formula  space group  system  method  remark  ⁶⁹Ga quadrupole coupling constant [MHz]  nuclear quadrupole coupling asymmetry η
wurtzite gallium mononitride  P63mc, No. 186  missing Ga atom (v_Ga), charge -1, spin 1, about Cs symmetry, nucleus: Ga with 4 N at 1.92 to 1.95 Å, 1.93 Å from the atom with the most spin, mean of 2 alike  HSE  the sign means little, as η is near 1  -10.2  0.96